formula	symmetry	method	volume per atom [A^3/atom]
Li6CdGe3Te2Se4S4	C2	r2SCAN	24